Computed values

| crystal | system | theory | remark | result |
|---|---|---|---|---|
| amorphous GaZnO_x (Ga/Zn = 5/1) | Ga atom (bonded to 5 O; 3.88 Å from the defect) at an O vacancy (charge +2; the missing O was bonded to 2 Ga and 2 Zn; nearest metals Ga at 2.2 Å, Ga at 2.4 Å, Zn at 2.5 Å, Zn at 2.7 Å and Ga at 3.0 Å) | DFT-r2SCAN | not checked against measurements; a learned potential made the glass; includes a lasting rearrangement of the glass; without the cell's charged background, about 0.2 eV higher per unit of positive charge; with the core hole its sign may differ | initial-state Ga 1s core-level binding energy shift relative to the Ga average in the defect-free film 0.16 eV; initial-state Ga 1s core-level binding energy shift relative to the same atom in the defect-free structure 0.14 eV |
| non-crystalline In–Ga–Zn oxide with [In]:[Ga]:[Zn] = 2:1:2 | Ga atom (neighbours O at 1.89, 1.90, 1.92 and 2.10 Å; H at 1.71 Å; nearest metal In at 3.11 Å; 1.71 Å from the defect) at an O vacancy holding one H (charge +1; as H on metal; the missing O was bonded to 3 In and 1 Ga; nearest metals Ga at 1.9 Å, In at 2.2 Å, In at 2.4 Å, In at 2.5 Å and Ga at 3.4 Å) | DFT-r2SCAN | not checked against measurements; a learned potential made the glass; without the cell's charged background, about 0.2 eV higher per unit of positive charge; with the core hole its sign may differ | initial-state Ga 1s core-level binding energy shift relative to the Ga average in the defect-free film 0.56 eV; initial-state Ga 1s core-level binding energy shift relative to the same atom in the defect-free structure 0.44 eV |
| InGaZnO4 with an amorphous structure | Ga atom (bonded to 4 O; 3.50 Å from the defect) at an O vacancy holding one H (charge -1; as H on metal; the missing O was bonded to 1 In, 2 Ga and 1 Zn; nearest metals Ga at 1.8 Å, Ga at 2.1 Å, In at 2.3 Å, Zn at 2.4 Å and In at 3.7 Å) | DFT-r2SCAN | not checked against measurements; a learned potential made the glass; metals trap two of the electrons, and in HSE06 such forms are almost never as stable as charge +1; without the cell's charged background, about 0.2 eV higher per unit of positive charge; with the core hole its sign may differ | initial-state Ga 1s core-level binding energy shift relative to the Ga average in the defect-free film 0.29 eV; initial-state Ga 1s core-level binding energy shift relative to the same atom in the defect-free structure 0.70 eV |
| amorphous In-Ga oxide (In:Ga = 1:5) | Ga atom (bonded to 4 O; 3.86 Å from the defect) at interstitial H (charge +1; as a hydroxyl; nearest metals In at 2.4 Å, Ga at 2.5 Å, In at 2.6 Å, Ga at 3.0 Å and Ga at 3.4 Å) | DFT-r2SCAN | not checked against measurements; a learned potential made the glass; without the cell's charged background, about 0.2 eV higher per unit of positive charge; with the core hole its sign may differ | initial-state Ga 1s core-level binding energy shift relative to the Ga average in the defect-free film 0.08 eV; initial-state Ga 1s core-level binding energy shift relative to the same atom in the defect-free structure -0.03 eV |
| amorphous GaZnO_x (Ga/Zn = 2/1) | Ga atom (bonded to 4 O; 2.36 Å from the defect) at interstitial H (charge +1; as a hydroxyl; nearest metals Zn at 2.3 Å, Ga at 2.4 Å, Zn at 2.6 Å, Zn at 2.8 Å and Ga at 3.1 Å) | DFT-r2SCAN | not checked against measurements; a learned potential made the glass; without the cell's charged background, about 0.2 eV higher per unit of positive charge; with the core hole its sign may differ | initial-state Ga 1s core-level binding energy shift relative to the Ga average in the defect-free film 0.08 eV; initial-state Ga 1s core-level binding energy shift relative to the same atom in the defect-free structure 0.25 eV |
| non-crystalline In–Ga–Zn oxide with [In]:[Ga]:[Zn] = 1:3:6 | Ga atom (bonded to 4 O; 3.59 Å from the defect) at an O vacancy holding one H (charge +1; as H on metal; the missing O was bonded to 1 Ga and 3 Zn; nearest metals Ga at 1.7 Å, Zn at 2.1 Å, Zn at 2.4 Å, Zn at 2.8 Å and Zn at 3.3 Å) | DFT-r2SCAN | not checked against measurements; a learned potential made the glass; without the cell's charged background, about 0.2 eV higher per unit of positive charge; with the core hole its sign may differ | initial-state Ga 1s core-level binding energy shift relative to the Ga average in the defect-free film 0.21 eV; initial-state Ga 1s core-level binding energy shift relative to the same atom in the defect-free structure 0.05 eV |
| amorphous In-Ga-Zn oxide (In:Ga:Zn = 1:2:1) | Ga atom (bonded to 5 O; to 6 O without the defect; 3.79 Å from the defect) at interstitial H (charge -1; as a hydroxyl; nearest metals Ga at 2.5 Å, Ga at 2.6 Å, Ga at 2.6 Å, Ga at 2.6 Å and In at 2.6 Å) | DFT-r2SCAN | not checked against measurements; a learned potential made the glass; metals trap two of the electrons, and in HSE06 such forms are almost never as stable as charge +1; without the cell's charged background, about 0.2 eV higher per unit of positive charge; with the core hole its sign may differ | initial-state Ga 1s core-level binding energy shift relative to the Ga average in the defect-free film 0.15 eV; initial-state Ga 1s core-level binding energy shift relative to the same atom in the defect-free structure -0.12 eV |
| non-crystalline In–Ga–Zn oxide with [In]:[Ga]:[Zn] = 2:2:1 | Ga atom (bonded to 4 O; 3.51 Å from the defect) at interstitial H (charge -1; as H on metal; nearest metals In at 1.7 Å, In at 3.1 Å, In at 3.2 Å, Ga at 3.4 Å and Ga at 3.5 Å) | DFT-r2SCAN | not checked against measurements; a learned potential made the glass; usually not the lowest form at this charge; includes a lasting rearrangement of the glass; without the cell's charged background, about 0.2 eV higher per unit of positive charge; with the core hole its sign may differ | initial-state Ga 1s core-level binding energy shift relative to the Ga average in the defect-free film 0.00 eV; initial-state Ga 1s core-level binding energy shift relative to the same atom in the defect-free structure -0.03 eV |
| amorphous GaZnO_x (Ga/Zn = 1/1) | Ga atom (bonded to 4 O; 3.53 Å from the defect) at interstitial H (charge -1; as a hydroxyl; nearest metals Zn at 2.3 Å, Ga at 2.3 Å, Ga at 2.5 Å, Ga at 3.2 Å and Zn at 3.3 Å) | DFT-r2SCAN | not checked against measurements; a learned potential made the glass; it may ionize in a larger cell; metals trap two of the electrons, and in HSE06 such forms are almost never as stable as charge +1; includes a lasting rearrangement of the glass; without the cell's charged background, about 0.2 eV higher per unit of positive charge; with the core hole its sign may differ | initial-state Ga 1s core-level binding energy shift relative to the Ga average in the defect-free film -0.23 eV; initial-state Ga 1s core-level binding energy shift relative to the same atom in the defect-free structure 0.09 eV |
| non-crystalline In–Ga–Zn oxide with [In]:[Ga]:[Zn] = 1:1:2 | Ga atom (bonded to 4 O; 2.80 Å from the defect) at an O vacancy (charge +2; the missing O was bonded to 1 In, 1 Ga and 2 Zn; nearest metals Zn at 2.4 Å, In at 2.4 Å, Zn at 2.6 Å, Ga at 2.8 Å and Ga at 3.6 Å) | DFT-r2SCAN | not checked against measurements; a learned potential made the glass; includes a lasting rearrangement of the glass; without the cell's charged background, about 0.2 eV higher per unit of positive charge; with the core hole its sign may differ | initial-state Ga 1s core-level binding energy shift relative to the Ga average in the defect-free film 0.54 eV; initial-state Ga 1s core-level binding energy shift relative to the same atom in the defect-free structure 0.97 eV |
| non-crystalline In–Ga–Zn oxide with [In]:[Ga]:[Zn] = 1:4:1 | Ga atom (bonded to 4 O; 3.04 Å from the defect) at an O vacancy holding two H (charge +2; as one H on metal and a hydroxyl; the missing O was bonded to 3 Ga; nearest metals Ga at 1.8 Å, Ga at 2.4 Å, Ga at 2.8 Å, Ga at 2.9 Å and Ga at 3.1 Å) | DFT-r2SCAN | not checked against measurements; a learned potential made the glass; without the cell's charged background, about 0.2 eV higher per unit of positive charge; with the core hole its sign may differ | initial-state Ga 1s core-level binding energy shift relative to the Ga average in the defect-free film -0.25 eV; initial-state Ga 1s core-level binding energy shift relative to the same atom in the defect-free structure 0.02 eV |
| non-crystalline In–Ga–Zn oxide with [In]:[Ga]:[Zn] = 4:2:3 | Ga atom (bonded to 4 O; 3.47 Å from the defect) at interstitial H (charge -1; as H on metal; nearest metals Zn at 1.7 Å, In at 2.0 Å, Ga at 2.5 Å, Zn at 3.0 Å and In at 3.1 Å) | DFT-r2SCAN | not checked against measurements; a learned potential made the glass; usually not the lowest form at this charge; includes a lasting rearrangement of the glass; without the cell's charged background, about 0.2 eV higher per unit of positive charge; with the core hole its sign may differ | initial-state Ga 1s core-level binding energy shift relative to the Ga average in the defect-free film 0.09 eV; initial-state Ga 1s core-level binding energy shift relative to the same atom in the defect-free structure -0.17 eV |
| amorphous InGaO_x (In/Ga = 3/1) | Ga atom (bonded to 4 O; 3.16 Å from the defect) at an O vacancy holding one H (charge +1; as H on metal; the missing O was bonded to 3 In and 1 Ga; nearest metals In at 2.1 Å, In at 2.4 Å, In at 2.5 Å, Ga at 3.2 Å and Ga at 3.4 Å) | DFT-r2SCAN | not checked against measurements; a learned potential made the glass; includes a lasting rearrangement of the glass; without the cell's charged background, about 0.2 eV higher per unit of positive charge; with the core hole its sign may differ | initial-state Ga 1s core-level binding energy shift relative to the Ga average in the defect-free film 0.24 eV; initial-state Ga 1s core-level binding energy shift relative to the same atom in the defect-free structure 0.20 eV |
| non-crystalline In–Ga–Zn oxide with [In]:[Ga]:[Zn] = 3:1:2 | Ga atom (bonded to 5 O; to 4 O without the defect; 3.27 Å from the defect) at an O vacancy (charge +2; the missing O was bonded to 2 In, 1 Ga and 1 Zn; nearest metals In at 2.1 Å, In at 2.3 Å, Ga at 2.4 Å, Zn at 2.9 Å and Ga at 3.3 Å) | DFT-r2SCAN | not checked against measurements; a learned potential made the glass; includes a lasting rearrangement of the glass; without the cell's charged background, about 0.2 eV higher per unit of positive charge; with the core hole its sign may differ | initial-state Ga 1s core-level binding energy shift relative to the Ga average in the defect-free film 0.43 eV; initial-state Ga 1s core-level binding energy shift relative to the same atom in the defect-free structure 0.07 eV |
| non-crystalline In–Ga–Zn oxide with [In]:[Ga]:[Zn] = 3:1:1 | Ga atom (with a share of the trapped electrons; neighbours O at 1.86, 1.88 and 1.95 Å; nearest metal Zn at 2.34 Å; 2.62 Å from the defect) at interstitial H (charge -1; as a hydroxyl; nearest metals Zn at 2.3 Å, Zn at 2.4 Å, Ga at 2.5 Å, Ga at 2.6 Å and In at 2.6 Å) | DFT-r2SCAN | not checked against measurements; a learned potential made the glass; it may ionize in a larger cell; metals trap two of the electrons, and in HSE06 such forms are almost never as stable as charge +1; without the cell's charged background, about 0.2 eV higher per unit of positive charge; with the core hole its sign may differ | initial-state Ga 1s core-level binding energy shift relative to the Ga average in the defect-free film -0.16 eV; initial-state Ga 1s core-level binding energy shift relative to the same atom in the defect-free structure -0.21 eV |
| amorphous Ga2O3 | Ga atom (neighbours O at 1.88, 1.91, 1.94, 1.95 and 1.96 Å; nearest metal Ga at 2.83 Å; 2.47 Å from the defect) at interstitial H (charge +1; as a hydroxyl; nearest metals Ga at 2.4 Å, Ga at 2.5 Å, Ga at 3.0 Å, Ga at 3.3 Å and Ga at 3.4 Å) | DFT-r2SCAN | not checked against measurements; a learned potential made the glass; without the cell's charged background, about 0.2 eV higher per unit of positive charge; with the core hole its sign may differ | initial-state Ga 1s core-level binding energy shift relative to the Ga average in the defect-free film 0.33 eV; initial-state Ga 1s core-level binding energy shift relative to the same atom in the defect-free structure 0.47 eV |
| amorphous InGaO_x (In/Ga = 1/2) | Ga atom (bonded to 4 O; 3.49 Å from the defect) at interstitial H (charge +1; as a hydroxyl; nearest metals Ga at 2.4 Å, Ga at 2.5 Å, In at 2.6 Å, In at 2.9 Å and In at 3.1 Å) | DFT-r2SCAN | not checked against measurements; a learned potential made the glass; without the cell's charged background, about 0.2 eV higher per unit of positive charge; with the core hole its sign may differ | initial-state Ga 1s core-level binding energy shift relative to the Ga average in the defect-free film 0.24 eV; initial-state Ga 1s core-level binding energy shift relative to the same atom in the defect-free structure -0.01 eV |
| amorphous In-Ga-Zn oxide (In:Ga:Zn = 2:1:3) | Ga atom (neighbours O at 1.82, 1.86, 1.91, 2.06 and 2.15 Å; nearest metal Zn at 2.66 Å), defect-free, quenched sample 2 | DFT-r2SCAN | not checked against measurements; a learned potential made the glass | initial-state Ga 1s core-level binding energy shift relative to the Ga average in the defect-free film -0.09 eV |
| non-crystalline In–Ga–Zn oxide with [In]:[Ga]:[Zn] = 1:3:2 | Ga atom (bonded to 4 O; 3.87 Å from the defect) at an O vacancy (charge +2; the missing O was bonded to 1 In, 1 Ga and 1 Zn; nearest metals In at 2.2 Å, Ga at 2.5 Å, Zn at 2.7 Å, Zn at 3.0 Å and Ga at 3.8 Å) | DFT-r2SCAN | not checked against measurements; a learned potential made the glass; includes a lasting rearrangement of the glass; without the cell's charged background, about 0.2 eV higher per unit of positive charge; with the core hole its sign may differ | initial-state Ga 1s core-level binding energy shift relative to the Ga average in the defect-free film 0.12 eV; initial-state Ga 1s core-level binding energy shift relative to the same atom in the defect-free structure -0.10 eV |
| amorphous In-Ga-Zn oxide (In:Ga:Zn = 4:1:1) | Ga atom (bonded to 5 O; 3.94 Å from the defect) at an O vacancy (charge 0; the missing O was bonded to 2 In and 2 Ga; nearest metals Ga at 1.5 Å, Ga at 1.7 Å, In at 2.3 Å, In at 2.4 Å and Ga at 3.4 Å) | DFT-r2SCAN | not checked against measurements; a learned potential made the glass; the structure isn't a minimum in HSE06; with the core hole its sign may differ | initial-state Ga 1s core-level binding energy shift relative to the Ga average in the defect-free film -0.13 eV; initial-state Ga 1s core-level binding energy shift relative to the same atom in the defect-free structure 0.06 eV |
| amorphous InGaO_x (In/Ga = 2/1) | Ga atom (bonded to 4 O; 3.23 Å from the defect) at an O vacancy holding one H (charge -1; as H on metal; the missing O was bonded to 2 In and 1 Ga; nearest metals In at 1.4 Å, In at 1.9 Å, Ga at 2.2 Å, In at 3.4 Å and In at 3.4 Å) | DFT-r2SCAN | not checked against measurements; a learned potential made the glass; metals trap two of the electrons, and in HSE06 such forms are almost never as stable as charge +1; without the cell's charged background, about 0.2 eV higher per unit of positive charge; with the core hole its sign may differ | initial-state Ga 1s core-level binding energy shift relative to the Ga average in the defect-free film -0.11 eV; initial-state Ga 1s core-level binding energy shift relative to the same atom in the defect-free structure -0.09 eV |
| non-crystalline In–Ga–Zn oxide with [In]:[Ga]:[Zn] = 1:1:4 | Ga atom (bonded to 4 O; 3.53 Å from the defect) at an O vacancy holding one H (charge -1; as H on metal; the missing O was bonded to 1 In and 3 Zn; nearest metals Ga at 1.5 Å, In at 1.8 Å, Zn at 2.5 Å, Zn at 2.6 Å and Zn at 3.3 Å) | DFT-r2SCAN | not checked against measurements; a learned potential made the glass; metals trap two of the electrons, and in HSE06 such forms are almost never as stable as charge +1; without the cell's charged background, about 0.2 eV higher per unit of positive charge; with the core hole its sign may differ | initial-state Ga 1s core-level binding energy shift relative to the Ga average in the defect-free film 0.05 eV; initial-state Ga 1s core-level binding energy shift relative to the same atom in the defect-free structure -0.03 eV |